WC run on LuRhF6 (R-3, No. 148) finished: atomic volume = 15 Å3/atom
PBEsol run on Ga4InAl2N7 (R3m) (remark: doubtful) finished: mean phonon thermal conductivity κph at a temperature of 300 K = 7.036 W/m·K, κL perpendicular to c at 300 K = 7.190 W/m·K, average lattice thermal conductivity of the isotopically pure crystal at 300 K = 7.055 W/m·K